DFT results

At the SOGGA level, hafnium-site titanium (TiHf) (site 2 of 2) in Hf₂Ni₃Pt₃ in P6₃/mmc (1 in every 12 substituted) shows a substitution energy of 0.6 eV. At the r2SCAN+D3(BJ) level, zinc-site indium (InZn) in Al₃Zn in C2/m (1 in every 9 substituted) shows a substitution energy of 0.5 eV. According to r2SCAN+SOC, indium-site germanium (GeIn) in Hf₄In₂N₇Sc in C2/m (1 in every 4 substituted) (remark: doubtful: it includes the strain energy of another functional's geometry) has a substitution energy of 0.8 eV. At the DFT-r2SCAN level, nitrogen-site oxygen (ON) in Mo₃N₂ in R3̄m (1 in every 14 substituted) shows a substitution energy of -1.1 eV. According to r2SCAN+SOC, tellurium-site chlorine (ClTe) (site 2 of 2) in Pd₁₃Te₃ in Fd3̄m (1 in every 6 substituted) (remark: doubtful: it includes the strain energy of another functional's geometry) has a substitution energy of 1.5 eV. According to r2SCAN+SOC, Al substituting for Si in SiGe in Pmmn (1 in 16) (remark: doubtful: it includes the strain energy of another functional's geometry) has a substitution energy of 0.5 eV. According to DFT-HSE06, silicon-site platinum (PtSi) (site 4 of 5) in 15R-carborundum (1 in every 35 substituted) (remark: doubtful: it includes the strain energy of another functional's geometry) has a substitution energy of 5.5 eV. According to r2SCAN+rVV10, Ge substituting for Si (site 2 of 2) in ZrTiPt2Si2 in P-4m2 (1 in 8) has a substitution energy of 0.0 eV. At the DFT-PBEsol level, lanthanum-site zirconium (ZrLa) (6-fold site) in Al₂La₃ in P4/mbm (1 in every 18 substituted) shows a substitution energy of 0.3 eV. At the r2SCAN+SOC level, zirconium-site hafnium (HfZr) in AsPdZr in P31m (1 in every 9 substituted) (remark: doubtful: it includes the strain energy of another functional's geometry) shows a substitution energy of 0.4 eV. According to DFT-PBEsol, In substituting for Ca in CaCl2 in P42/mnm (1 in 8) has a substitution energy of 5.0 eV. According to DFT-PBEsol, mercury-site copper (CuHg) (next to 1 Cl and 1 P) in Cl₂Hg₂P in C2/m (1 in every 12 substituted) has a substitution energy of 0.9 eV. At the DFT-r2SCAN level, potassium-site strontium (SrK) in B₆BrK₃O₁₀ in R3m (1 in every 6 substituted) shows a substitution energy of 0.6 eV. At the DFT (LDA) level, Pb substituting for In (next to 2 Ir) in BaIrIn4 in Pmma (1 in 16) (remark: doubtful: it includes the strain energy of another functional's geometry) shows a substitution energy of 0.7 eV. At the mBEEF level, O substituting for P (site 3 of 4) in In5Ga2P4As3 in Cm (1 in 12) (remark: doubtful: it includes the strain energy of another functional's geometry) shows a substitution energy of -0.8 eV. At the DFT-r2SCAN level, oxygen-site chlorine (ClO) (site 1 of 2) in Mg₂NbO₆Sc in R3 (1 in every 24 substituted) shows a substitution energy of 4.5 eV.